First-principles data

DD-r2SCAN predicts that the hydrogen interstitial in wurtzite AlN (net spin 0 μB at charge +1 and 1 μB at charge 0, in a metastable form at charge 0) (remark: one charge is never the lowest (negative U); from an extrapolated curve; such barriers missed their lab check, and real ones can be far lower) has an electron capture barrier E_b (classical, CCD, initial charge state q = +1) of 0.02 eV, a Marcus activation energy for electron capture by the defect in charge state +1 of 0.05 eV and a Marcus barrier for hole capture in charge state 0 of 2.19 eV.

HSE06 gives oxygen-site nitrogen neighboring zinc-site lithium in InGaZnO₄ in P2/m (Ga and Zn ordered in rows, charge +1, spin 1/2, on the O site with 2 Ga and 2 Zn at a mean 2.03 Å, about C1 symmetry, nucleus: O with 1 N at 1.35 Å and 1 In at 2.16 Å, 1.35 Å from the atom with the most spin) (remark: this charge is never the stable one) a ¹⁷O principal hyperfine coupling constant (smallest in magnitude) of 26.1 MHz, an oxygen-17 hyperfine interaction tensor eigenvalue with the middle absolute value of 28.9 MHz, a ¹⁷O HFC principal value A_ii (greatest in magnitude) of -162 MHz and a core-polarization contribution to the ¹⁷O isotropic hyperfine coupling constant of 52.5 MHz.

ωB97X-D3(BJ) gives gaseous SiPhCl3⁻ (doublet, anion of: trichloro(phenyl)silane) a net Hirshfeld charge on the Si atom of 0.18 e, a Hirshfeld charge on the phenyl ligand of -0.31 e, a minimum Hirshfeld charge on a single Cl atom of -0.33 e, a max. Hirshfeld charge on one Cl atom of -0.22 e, a Hirshfeld atomic spin population of silicon of 0.55 and a Hirshfeld spin population on the phenyl ligand of 0.05.

r2SCAN+rVV10 predicts that WCl5 adsorbed on a full inhibitor layer of acetylacetone (enol) (bound by Hacac + OH* → C5H7O2* + H2O; 3.6 per nm²) on a-Al₂O₃ slab with 7.2 surface OH per nm² (1.11 nm² cell) (remark: not checked against measurements; one patch of a glass that a learned potential made; the slab has a lower form) has a molecular ΔE_ads (negative for binding) of -0.67 eV.

rev-vdW-DF2 predicts that SiO* on Co/Si-terminated CoSi(100) (remark: this method missed its lab check on binding energies) has a harmonic free energy of adsorption at 10 Pa and 200 °C of -1.31 eV, a harmonic free energy of adsorption at 10 Pa and 300 °C of -1.06 eV and a harmonic free energy of adsorption at 10 Pa and 400 °C of -0.81 eV.

PBE0-D3(BJ)/SMD//B3LYP-D4 with no outer waters and a literature proton hydration energy predicts that [RuO(H₂O)₅]²⁺(aq) ⇌ [Ru(OH)₃(H₂O)₃]⁺(aq) + H⁺(aq) (remark: the same calculation in ωB97M-V/SMD missed its lab check; the method's mean absolute error on like measurements is 4.1 log units) has an acid dissociation constant (pKa) at 25 °C of -2.8.

r2SCAN ΔSCF on r2SCAN+rVV10 geometries predicts that a C atom (bonded to O and S, and to 3 Ru of the surface) of intact adsorbed COS on Ru(0001) slab with an ordered (2×2) overlayer of O adatoms in threefold hcp positions (¼ monolayer) (coverage 0.99 per nm²) (remark: not checked against measurements; partly dissociated, with a bond stretched by over 18%; at best metastable, as a reacted form is lower) has a ΔBE(C 1s) vs. C bonded to O and S in COS(g), bare-surface work function added of -4.66 eV, an initial-state part of the C 1s shift (relative to C bonded to O and S in gaseous COS, after adding the adsorbate-free surface's work function) of -0.32 eV and a final-state (screening) part of the C 1s shift (relative to C bonded to O and S in gaseous COS, after adding the adsorbate-free surface's work function) of -4.34 eV.

PBEsol predicts that polar orthorhombic (Pca21) HfO2 with La on 6.25% of the cation sites, Sc on 6.25% of the cation sites and compensating vacancies on 3.12% of the O sites (stress-free, one quasi-random Hf28La2Sc2O62 cell, single domain, axis 1 the long one and 3 along the polarization as counted from fluorite) (remark: not checked against measurements) has a stress-form piezoelectric constant (e33) of -1.41 C/m2, a stress-form piezoelectric constant (e31) of -1.23 C/m2, a stress-form piezoelectric constant (e32) of -1.55 C/m2, a stress-form piezoelectric constant (e15) of -0.18 C/m2 and a stress-form piezoelectric constant (e24) of 0.54 C/m2.

r2SCAN-D4//ωB97X-D3(BJ) gives the dipolar dissociation (DD) channel e⁻ + SiF(OSiH₃) → [SiH₃O]⁻ + [SiF]⁺ + e⁻ (gas phase) (remark: not checked against measurements) a thermochemical onset at 0 K of 9.93 eV.

r2SCAN+rVV10 predicts that rutile TiO₂ with 1 Ti replaced by La and 1 by Ta in a supercell of 16 formula units (lowest arrangement found, stress-free, space group P1, the ideal rutile cell's axes a ≤ b) (remark: this method missed its lab check; the rutile cell is partly reconstructed; the rutile cell can't hold a distortion that may lower it; the cell is polar, so this may be a frozen ferroelectric's response; undoped rutile TiO2 comes out much too soft) has a frequency of the soft mode polarized along a of 96 cm⁻¹, a frequency of the b-polarised soft phonon of 96 cm⁻¹, a soft-mode frequency ω_s in the c direction of 66 cm⁻¹, a soft-mode fraction of the ionic dielectric constant along a of 0.12, a proportion of the ionic dielectric response along b arising from the soft phonon of 0.21 and a fractional soft-mode contribution to ε_ion along c of 0.20.

r2SCAN predicts that tetragonal (P42/nmc) ZrO₂ co-doped with Al on 6.25% and Sc on 6.25% of the cation sites, with compensating vacancies on 3.12% of the O sites (stress-free, one quasi-random Zr28Al2Sc2O62 cell) (remark: the same calculation in r2SCAN+rVV10 missed its lab check; the tetragonal cell is distorted, and is tetragonal only on average) has an ε_r^S (static, mean) of 36.1, a lowest principal static dielectric constant at constant strain of 24.4, an intermediate principal static dielectric constant at constant strain of 34.6 and a highest principal static k value at fixed strain of 49.2.

RPBE//rev-vdW-DF2 gives the reaction 1/2 [RhCl(PF3)2]2(g) + 1/2 HCHO(g) → Rh(s) + 2 PF3(g) + 1/2 CO(g) + HCl(g) (remark: this method missed its lab check, putting depositions too far uphill) a ZPE-uncorrected reaction energy (electronic energies only) of 1.08 eV, a free energy of reaction, ΔG_r, at 200 °C and a partial pressure of 1 bar for each gas of -0.98 eV, a free energy of reaction, ΔG_r, at 300 °C and a partial pressure of 1 bar for each gas of -1.36 eV and a free energy of reaction, ΔG_r, at 400 °C and a partial pressure of 1 bar for each gas of -1.73 eV.

rev-vdW-DF2 gives the reaction Ru(cyclo[C(CHCH3)CHCHCHCH])(EtCp)* → Ru(EtCp)* + cyclo[C(CHCH3)CHCHCHCH]* on Al-terminated RuAl(100) (remark: this method puts whole depositions too far uphill; a bond is so stretched that an adsorbate may be little more than its pieces) a ΔE of reaction with adsorbates at infinite separation of -1.21 eV.

HSE06 on r2SCAN geometries gives an O atom (neighbours Zn at 1.99 Å (which has 5 O), In at 2.01 Å (4 O), In at 2.07 Å (5 O); 2.66 Å from the defect) at an O vacancy holding one H (charge +1; as H on metal; the missing O was bonded to 2 In and 1 Ga; nearest metals Ga at 1.6 Å, In at 2.1 Å, In at 2.9 Å, In at 3.1 Å and Ga at 3.2 Å) in amorphous InGaZnO_x (In/Ga/Zn molar ratio 4/2/3) (remark: such values missed their lab check; a learned potential made the glass; the sign means little, as η is near 1) a ¹⁷O C_Q of 5.79 MHz and a quadrupolar asymmetry parameter η_Q of 0.91.

r2SCAN predicts that an In atom (with a share of the trapped electrons; neighbours O at 2.13, 2.14, 2.17 and 2.20 Å; nearest metal Zn at 2.68 Å; 2.29 Å from the defect) at an O vacancy (charge 0; the missing O was bonded to 1 In and 4 Zn; nearest metals Zn at 1.7 Å, Zn at 1.7 Å, In at 2.3 Å, Zn at 2.3 Å and Zn at 2.4 Å) in amorphous InZnO_x (In/Zn = 1/5) (remark: a learned potential made the glass; it may ionize in a larger cell) has a sphere-projected s population difference for the same atom (defective minus defect-free) of 0.07.

HSE06 ΔSCF on r2SCAN+rVV10 geometries predicts that an N atom (in NH2; bonded to 2 H, and to O of the surface; accepting an H bond from O) of reacted NH (turned into NH2 (with H from the slab, on O)) on amorphous SiO₂ surface with OH at an areal density of 4.1 nm⁻² (coverage 0.69 per nm²) (remark: its lab check passed, but had no case like this; one small patch, and a learned potential made the glass; the surface is metastable, as it has a lower form; other products may be lower) has an E_B(N 1s) (adsorbate-free surface E_vac = 0, calibrated to one experimental line) of 407.14 eV.